Computed values

initially clean Si(100)-p(2×2) (asymmetric dimers) with 0.8 HCl/nm² added, recoil ejection of Cl from the surface, outward normal impulse on an outermost chlorine atom bound to 1 surface silicon atom, 1.18 nm² simulation cell at 0 K
functional: DFT-r2SCAN
remark: Bader's method divides the host's own bonds unreliably
mean partial charge from Bader analysis on the silicon attached to it before momentum transfer: 0.60 e